tetragonal InAu₃Sb₂ (I4/mmm), (100)-oriented surface, 4.0 Å slab | DFT (LDA) | calculated E_g 0.0 eV
Ti3V2C5, (010) film, about 8 Å thick | MVS | calculated E_g 0.0 eV
orthorhombic Ga₃Sr₂ (Cmcm), (001)-oriented surface, 8.6 Å slab | hybrid DFT (HSE06) | calculated E_g 0.0 eV
MoW2ZrS6Te2 (Imm2) | HSE06+D3(BJ) | calculated E_g 0.0 eV
BaLaFeO4 (I4mm), (100) surface, 5.6 Å film | HISS | calculated E_g 2.8 eV
orthorhombic Sr₃SiCl₂ (Immm) | DFT (r2SCAN) | calculated E_g 0.2 eV
trigonal Cu₂RhMg₃ (P3̄m1), (101̄0)-oriented surface, 7.6 Å slab | DFT-PBEsol | calculated E_g 0.0 eV
trigonal SnAuNiSb (P3m1), (112̄0)-oriented surface, 4.1 Å slab | PBEsol+DMFT | calculated E_g 0.0 eV
Pd3Ag2Sn (Cmmm) | DFT-PBEsol | calculated E_g 0.0 eV
rhombohedral BiBaO₃ | rSCAN | calculated E_g 0.5 eV
CoRh₂W, (100)-oriented slab, thickness ≈ 8 Å, indexed as {0001} in the underlying hexagonal cell | rev-vdW-DF2 | calculated E_g 0.0 eV
Mg4ZnSn3 (P4/mmm), (110) surface, 6.8 Å film | rev-vdW-DF2 | calculated E_g 0.0 eV
triclinic TlHgF₆ (P1̄) | r2SCAN+D3(BJ) | calculated E_g 0.0 eV
orthorhombic In₃Te (Pnma), (001)-oriented surface, 16.1 Å slab | hybrid DFT (HSE06) | calculated E_g 0.0 eV
orthorhombic CuAu₅ (Amm2), (010)-oriented surface, 8.5 Å slab | BEEF-vdW | calculated E_g 0.0 eV
monoclinic Mo₂TaSe₆ (Cm) | rev-vdW-DF2 | calculated E_g 0.0 eV
tetragonal Ga₂Zr₂Hf (P4/mbm), (100)-oriented surface, 3.6 Å slab | hybrid DFT (HSE06) | calculated E_g 0.0 eV
Sc2C (P-3m1), (11-20) surface, 11.5 Å film | HSEsol | calculated E_g 0.0 eV
orthorhombic Ag₂Sr₂AsSb (Amm2) | DFT (r2SCAN) | calculated E_g 0.0 eV
orthorhombic NpNaCO₅ (Pmn2₁), (100)-oriented surface, 7.3 Å slab | HISS | calculated E_g 0.6 eV
cubic GaNiRhMn (F4̄3m), (110)-oriented surface, 8.3 Å slab | HSE03 | calculated E_g 0.0 eV
tetragonal MnSrGe (P4/nmm) | HSE12 | calculated E_g 0.0 eV
rhombohedral InHf₂N (R3m) | hybrid DFT (HSE06) | calculated E_g 0.0 eV
tetragonal Rh₄WMg₃ (I4/mmm) | WC | calculated E_g 0.0 eV